Computed values

When the O atom (of those within 4 Å) whose 1s level changes most at an O vacancy (charge 0) in amorphous In-Ga-Zn oxide (In:Ga:Zn = 2:1:2) is calculated with r2SCAN with a full core hole (remark: such values missed their lab check; a learned potential made the glass; some sites may ionize in a larger cell; some sites include a lasting rearrangement of the glass), the O K-edge absorption onset shift relative to the same atom without the defect, maximum over 27 sites is 0.33 eV, the standard deviation (1σ) of the O K-edge absorption onset shift over 27 sites is 0.34 eV, the mean O K-edge threshold shift with respect to the defect-free structure at the same site, 5 sites bonded to 2 In, 1 Ga and 1 Zn is -0.28 eV and the E_onset(defect) − E_onset(defect-free) for the O K edge of the same atom, averaged over the 3 sites bound to 1 In and 2 Ga is -0.21 eV. We ran r2SCAN on an ordered alloy with Zr on 1 of 8 Ti sites in TiN [Fm-3m] (neutral Ti7ZrN8 cell of symmetry Fm-3m, in tension along [100], other stresses relaxed) (remark: not checked against measurements; earlier instabilities weren't tested; the pure host has one before its peak) and found that its tensile σ_ideal (first true-stress peak) is 32.6 GPa, its engineering strain corresponding to the ideal tensile strength is 15 % and its change in ideal tensile strength relative to the pure host is -4.2 %. When 2H-MoSe2:S (P63/mmc, [S] = 3.2×10²⁰ cm⁻³, 1% of Se sites) (bulk layered material, ordered neutral dopants, lattice constants fixed at pristine r2SCAN+rVV10 values, SOC neglected) is calculated with TASK on r2SCAN+rVV10 geometries (remark: not checked against measurements), the number of free carriers per dopant atom in the host bands is 0.00. When a loss peak (mostly the O-H stretch of OH bonded to Al and In) in the infrared difference spectrum (after less before, reacting groups only, field normal to the surface, 20 cm-1 line width) of the step O-H* + O-AlMe2* → (O)2AlMe* + CH4 (earlier: AlMe3 monomer binds at O-H and loses Me as CH4) on a-InGaZnO4 surface at a coverage of 6.9 OH/nm² (1.2 nm² surface cell) is calculated with r2SCAN+rVV10 (remark: such values missed their lab check in r2SCAN+rVV10; one small patch, and a learned potential made the glass; noisy force constants; the product may have lower forms), the harmonic frequency is 3839 cm⁻¹. When the reaction Ni(CH2CHCH2)* + H* → Ni* + CH3CHCH2* on Al-terminated NiAl(100) is calculated with harmonic transition-state theory on optB88-vdW//rev-vdW-DF2 (remark: the same calculation in rev-vdW-DF2 missed its lab check on barriers; a lower minimum lies just before the saddle), the log₁₀(k_1/s⁻¹), forward step, per site with θ = 1 for each adsorbed reactant, T = 200 °C is -0.9, the log₁₀(k_1/s⁻¹), forward step, per site with θ = 1 for each adsorbed reactant, T = 300 °C is 1.5 and the log₁₀(k_1/s⁻¹), forward step, per site with θ = 1 for each adsorbed reactant, T = 400 °C is 3.2. When nickel diffusion in the Rh lattice is calculated with PBEsol (remark: the same calculation in r2SCAN missed its lab check), the vacancy-mediated migration barrier of substitutional Ni on Rh sites, as an Ni–vacancy pair is 1.74 eV. When the reaction O-BF2* + H2O → O-BF(OH)* + HF (co-reactant's ligand exchange; following O-H* + BF3 → O-BF2* + HF; the grafted B is bonded to one O of the surface) on SiO2(101) (α-cristobalite, 4.9 single silanols/nm²) (cell area 1.63 nm²) is calculated with r2SCAN+rVV10, the E_HOMO (slab, vs. vacuum, after reaction, any gas product removed) is -7.93 eV, the energy of the slab's lowest unoccupied state relative to the vacuum level after reaction and removal of any gas-phase product is -1.33 eV and the Δμ_z per cell (z outward, surface after the step minus surface before, any gaseous product removed) is 0.35 e Å. When the reaction of adsorbed HfI4 with adsorbed SiI3 to adsorbed HfI3 and adsorbed SiI4 on Si-terminated HfSi(210) (axes b < c < a) is calculated with harmonic transition-state theory on RPBE//rev-vdW-DF2 (remark: an adsorbate has partly split; close to its periodic image, so may depend on the cell's size; the barrier may be too low, as DFT didn't follow the whole path; a much lower path may exist), the log₁₀(k_1/s⁻¹), forward step, per site with θ = 1 for each adsorbed reactant, T = 200 °C is -0.9, the log₁₀(k_1/s⁻¹), forward step, per site with θ = 1 for each adsorbed reactant, T = 300 °C is 1.4 and the log₁₀(k_1/s⁻¹), forward step, per site with θ = 1 for each adsorbed reactant, T = 400 °C is 2.9. When the transition state for the gas-phase protolysis reaction TaI5 + CH3CH2OH → Ta(CH3CH2O)I4 + HI (singlet-state reaction) is calculated with ωB97X-D3(BJ), the length of the Ta-I bond being cleaved is 3.02 Å, the Mayer bond order of the scissile tantalum–iodine bond is 0.55, the length of the H-O bond being cleaved is 1.44 Å, the Mayer bond order of the scissile hydrogen–oxygen bond is 0.19, the length of the developing tantalum–oxygen bond is 1.97 Å and the Mayer bond order (MBO) of the Ta–O bond being formed is 0.89. We ran HSE06 on lutetium at the hafnium position complexed with titanium at the hafnium position (Lu_Hf–Ti_Hf) in monoclinic HfO2 [P21/c, monoclinic] (lowest-energy configuration for each charge state) (remark: the supercell may bias an open shell's anisotropy; not checked against measurements) and found that its CTL (0/-1) referenced to the valence band edge, cell volume changed hydrostatically by -1.5% is 0.535 eV, its CTL (0/-1) referenced to the valence band edge, cell volume changed hydrostatically by +1.5% is 0.497 eV, its (0/-1) charge transition level above the VBM at -2% biaxial strain in the (001) plane is 0.502 eV, its (0/-1) charge transition level above the VBM at +2% biaxial strain in the (001) plane is 0.548 eV, its defect level E(0/-1) − E_v, uniaxially stressed along [100] to -1% strain is 0.529 eV and its defect level E(0/-1) − E_v, uniaxially stressed along [100] to +1% strain is 0.493 eV. When an O atom (neighbours Ga at 1.86 Å (which has 4 O), Ga at 1.89 Å (4 O), Zn at 1.99 Å (4 O); 2.47 Å from the defect) at an O vacancy (charge +2; the missing O was bonded to 2 Ga and 1 Zn; nearest metals Zn at 2.1 Å, Ga at 2.4 Å, Ga at 2.6 Å, Ga at 2.9 Å and Ga at 3.2 Å) in amorphous ternary oxide containing gallium and zinc in a mole ratio of 5 to 1 is calculated with r2SCAN (remark: not checked against measurements; a learned potential made the glass; without the cell's charged background, about 0.2 eV higher per unit of positive charge; with the core hole its sign may differ), the initial-state O 1s core-level binding energy shift relative to the O average in the defect-free film is 0.56 eV and the O 1s binding energy shift in the initial-state approximation, relative to the same atom without the defect is 0.55 eV. We ran ωB97M-V/SMD//B3LYP-D4 on OH⁻-mediated Si–O bond scission in the SiO2 model cluster SiF3-OSiH3 in water (+1 explicit H2O, [etchant] = 1 M, associative route) (remark: this method missed its lab check; with so few waters the separated reactants lie too high, so the etchant seems too reactive) and found that its ΔG of the reactant complex vs. separated reactants (25 °C) is 27.5 kJ/mol, its free energy of the adduct intermediate relative to the isolated reactants at 25 °C is -111.1 kJ/mol, its Gibbs free energy ΔG at 25 °C of the second transition state, in which the Si–O bond breaks and H is transferred, referenced to infinitely separated reactants is -25.0 kJ/mol and its Gibbs free energy change from the separated reactants to the product complex at 25 °C is -99.8 kJ/mol. When a Ga atom (bonded to 4 O; 3.70 Å from the defect) at an O vacancy (charge +2; the missing O was bonded to 3 Ga; nearest metals Ga at 2.4 Å, Ga at 2.7 Å, Ga at 2.9 Å, Ga at 3.3 Å and Ga at 3.5 Å) in amorphous InGaZnO_x (In/Ga/Zn molar ratio 1/4/1) is calculated with r2SCAN (remark: not checked against measurements; a learned potential made the glass; without the cell's charged background, about 0.2 eV higher per unit of positive charge; with the core hole its sign may differ), the initial-state Ga 1s core-level binding energy shift relative to the Ga average in the defect-free film is -0.18 eV and the Ga 1s binding energy shift in the initial-state approximation, relative to the same atom without the defect is -0.04 eV. When vacancy-mediated yttrium diffusion in hexagonal WC [P-6m2, hexagonal] (substitutional on the W site, paired with a W vacancy, chemical potentials limited by the elemental phases or spontaneous vacancy formation, competing compounds neglected) is calculated with optB86b-vdW on r2SCAN geometries (remark: the same calculation in r2SCAN missed its lab check; may not be converged with the cell's size; diffusion in real samples may be far faster), the diffusion activation energy at the equilibrium vacancy concentration under W-rich conditions is 9.44 eV and the diffusion activation energy at the equilibrium vacancy concentration under C-rich conditions is 8.95 eV. We ran HSE06 ΔSCF on r2SCAN+rVV10 geometries on a Ga atom (in CH3Ga; bonded to C, and to 4 O of the surface) of the adsorbed product of the step O-H* + O-GaMe2* → (O)2GaMe* + CH4 (earlier: GaMe3 binds at O-H and loses Me as CH4) on OH-covered β-Ga2O3(010) (terminal hydroxyl density 5.8 nm⁻², bridging hydroxyl density 5.8 nm⁻²) (surface coverage 0.73 nm⁻²) (remark: its lab check passed, but had no case like this; its calibration, in a metal, may not carry over; the product may have lower forms) and found that its binding energy E_b of the gallium 2p3/2 level with respect to the vacuum level of the surface without adsorbates (calibrated to one measured line) is 1122.27 eV. We ran a collision-limit estimate on CCSD(T)//PBE0-D3(BJ) on the gas-phase reaction BMe2(SiCl3) → BMe2 + SiCl3 (remark: not checked against measurements) and found that its upper-limit estimate of log10(k_∞ / s⁻¹) at T = 200 °C is -21.9, its upper-limit estimate of log10(k_∞ / s⁻¹) at T = 300 °C is -14.6 and its upper-limit estimate of log10(k_∞ / s⁻¹) at T = 400 °C is -9.6.